Computed values

## Ga dangling bond (backed by three N) with added H near the interface of SiO2 on GaN(1-100), 0.6 Å into the GaN from interface 1
DFT-HSE06 results
remark: one site in one model
net spin moment (charge state 0): 0.00 μB

## N on Si's site in free-standing monolayer WSi2N4
DFT-HSE06 results
remark: such sites, shapes and spins missed their lab check
net spin moment (charge 0): 1 μB
net spin moment (charge -1): 0.0 μB
net spin moment (charge -2): 1 μB

## iron atom replacing sulfur in a free-standing 2H-WS2 monolayer
DFT-HSE06 results
remark: the spin is unsure; may be a broken-symmetry spin state; such sites, shapes and spins missed their lab check
net spin moment (charge 0): 2 μB

## O vacancy with added S near the amorphous Al2O3/amorphous InGaZn4O7 interface, 0.2 Å into the amorphous Al2O3 from interface 1
DFT-HSE06 results
remark: one site in one model
net spin moment (charge state +2): 0.00 μB
length of the S atom's shortest bond, to O (charge state +2): 1.665 Å
intrinsic atomic orbital (IAO) charge of the S atom (charge state +2): 0.14 e

## an O vacancy with added 2 H near the interface of amorphous SiO2 on amorphous InGaZnO4 (model 2), 0.4 Å into the amorphous SiO2 from interface 1
DFT-HSE06 results
remark: one site in one model; the passivant doesn't stay bonded at the defect; its depth differs with its charge
net spin moment (charge state +4): 0.00 μB

## magnesium atom replacing tungsten in a free-standing 2H-WSe2 monolayer
DFT-HSE06 results
remark: the spin is unsure; such sites, shapes and spins missed their lab check
net spin moment (charge 0): 2 μB
net spin moment (charge -1): 3 μB
net spin moment (charge -2): 2 μB

## free-standing h-BN monolayer with an C adatom
DFT-HSE06 results
remark: such sites, shapes and spins missed their lab check
net spin moment (charge +1): 1 μB
distance from the C atom to its nearest neighbour, N (charge +1): 1.39 Å
Bader charge of the C atom (charge +1): 0.44 e
net spin moment (charge 0): 2 μB
distance from the C atom to its nearest neighbour, N (charge 0): 1.57 Å
Bader charge of the C atom (charge 0): -0.23 e

## one H atom on free-standing graphene with a six-atom hole (one ring), where it lands
HSE06-D3(BJ) on r2SCAN+rVV10 geometries results
net spin moment: 1 μB
size of the largest atomic moment that opposes the main one (in its PAW sphere): 0.57 μB
size of the largest atomic moment (in its PAW sphere): 0.58 μB

## V_O + 2 F near the a-HfO2/a-InGa3Zn2O8 interface, 6.3 Å into the amorphous InGa3Zn2O8 from interface 1
DFT-HSE06 results
remark: one site in one model
net spin moment (charge state 0): 0.00 μB

## Al_Sn point defect in suspended monolayer 1T-SnSe2
DFT-HSE06 results
remark: such sites, shapes and spins missed their lab check
net spin moment (charge +2): 1 μB
distance from the Al atom to its nearest neighbour, Se (charge +2): 2.37 Å
Bader charge of the Al atom (charge +2): 2.21 e
net spin moment (charge +1): 0.0 μB
distance from the Al atom to its nearest neighbour, Se (charge +1): 2.52 Å
Bader charge of the Al atom (charge +1): 2.23 e

## Si dangling bond (three C back bonds) near the interface of SiO2 with the polar faces of 4H-SiC, 0.8 Å into the 4H-SiC from interface 1, the Si face, (0001), of 4H-SiC against SiO2
DFT-HSE06 results
remark: one site in one model
net spin moment (charge state -1): 0.00 μB
length of the Si atom's shortest bond, to C (charge state -1): 1.978 Å
intrinsic atomic orbital (IAO) charge of the Si atom (charge state -1): 0.27 e

## aluminum atom replacing indium in a free-standing InSe monolayer
DFT-HSE06 results
remark: such sites, shapes and spins missed their lab check
net spin moment (charge 0): 0.0 μB
distance from the Al atom to its nearest neighbour, Se (charge 0): 2.44 Å
Bader charge of the Al atom (charge 0): 1.96 e

## H_i near the a-Al2O3/a-In3GaZn2O8 interface, 2.8 Å into the amorphous In3GaZn2O8 from interface 1, bonded to 1 O at charge +1, bonded to 1 In + 1 Zn at charge -1
DFT-HSE06 results
remark: one site in one model; its depth differs with its charge
net spin moment (charge state +1): 0.00 μB
length of the H atom's shortest bond, to O (charge state +1): 0.968 Å
intrinsic atomic orbital (IAO) charge of the H atom (charge state +1): 0.39 e

## an O vacancy with added H and F near the interface of amorphous Al2O3 on amorphous InGaZnO4, 0.7 Å into the amorphous InGaZnO4 from interface 2
DFT-HSE06 results
remark: one site in one model
net spin moment (charge state 0): 0.00 μB

## O vacancy near the interface of HfO2/SiO2 on the Si(001) substrate, 2.2 Å into the amorphous SiO2 from interface 4, the lower (001) face of Si against SiO2, at a site bonded to 2 Si
DFT-HSE06 results
remark: one site in one model
net spin moment (charge state 0): 0.00 μB
shortest distance across the vacancy, Si-Si (charge state 0): 2.39 Å

## one S atom on unsupported monolayer graphene containing a six-atom ring vacancy with substitutional O at its 6 edge sites, at the transition state for passing through
rev-vdW-DF2 on r2SCAN+rVV10 geometries results
net spin moment: 2 μB

## an O vacancy near the interface of amorphous HfO2 on amorphous InGaZnO4, 1.4 Å into the amorphous InGaZnO4 from interface 1, at a site bonded to 1 Ga + 2 Zn
DFT-HSE06 results
remark: one site in one model; the carrier is trapped on other atoms nearby
net spin moment (charge state +1): 1 μB
shortest distance across the vacancy, Ga-Zn (charge state +1): 3.72 Å
largest Hirshfeld spin of one atom, on In (charge state +1): 0.19 μB

## N dangling bond (backed by two Si) near the interface of nitrided SiO2 on Si0.75Ge0.25(110) strained to Si, 0.2 Å into the Si0.75Ge0.25 from interface 2
DFT-HSE06 results
remark: one site in one model; the defect moves or rebonds away from this site
net spin moment (charge state 0): 1 μB
length of the N atom's shortest bond, to Si (charge state 0): 1.723 Å
intrinsic atomic orbital (IAO) charge of the N atom (charge state 0): -1.07 e
largest Hirshfeld spin of one atom, on Si (charge state 0): 0.50 μB

## Si dangling-bond center (•Si≡N3) with its Si replaced by P near the interface between SiO2 and the underlying Si3N4, 6.8 Å into the amorphous Si3N4 from interface 1
DFT-HSE06 results
remark: one site in one model
net spin moment (charge state 0): 0.00 μB
length of the P atom's shortest bond, to N (charge state 0): 1.732 Å
intrinsic atomic orbital (IAO) charge of the P atom (charge state 0): 0.97 e

## an As dangling bond (backed by three Ga) near the interface of HfO2 on GaAs(110), 1.1 Å into the GaAs from interface 2, the lower (110) face of GaAs against HfO2
DFT-HSE06 results
remark: one site in one model
net spin moment (charge state 0): 1 μB
length of the As atom's shortest bond, to Ga (charge state 0): 2.435 Å
intrinsic atomic orbital (IAO) charge of the As atom (charge state 0): -0.04 e
largest Hirshfeld spin of one atom, on As (charge state 0): 0.62 μB

## interstitial H near the interface of SiO2 on Si(110), 5.2 Å into the amorphous SiO2 from interface 2, bonded to 1 O at charge +1, bonded to 1 Si at charge -1
DFT-HSE06 results
remark: one site in one model
net spin moment (charge state -1): 0.00 μB
length of the H atom's shortest bond, to Si (charge state -1): 1.483 Å
intrinsic atomic orbital (IAO) charge of the H atom (charge state -1): -0.21 e

## O vacancy with added H near the amorphous Al2O3/amorphous InGa3Zn2O8 interface, 1.2 Å into the amorphous Al2O3 from interface 1
DFT-HSE06 results
remark: one site in one model
net spin moment (charge state +1): 0.00 μB
length of the H atom's shortest bond, to Ga (charge state +1): 1.561 Å
intrinsic atomic orbital (IAO) charge of the H atom (charge state +1): -0.18 e

## Y on Hf's site near the interface of monoclinic HfO2(001) on amorphous SiO2, 0.9 Å into the monoclinic HfO2 from interface 2, at a site bonded to 7 O
DFT-HSE06 results
remark: one site in one model
net spin moment (charge state +1): 0.00 μB
length of the Y atom's shortest bond, to O (charge state +1): 2.06 Å
intrinsic atomic orbital (IAO) charge of the Y atom (charge state +1): 1.31 e

## interstitial H near the interface of amorphous ZrO2 on amorphous SiO2, 4.6 Å into the amorphous ZrO2 from interface 1, bonded to 1 O at charge +1, bonded to 3 Zr at charge -1
DFT-HSE06 results
remark: one site in one model
net spin moment (charge state +1): 0.00 μB
length of the H atom's shortest bond, to O (charge state +1): 0.968 Å
intrinsic atomic orbital (IAO) charge of the H atom (charge state +1): 0.40 e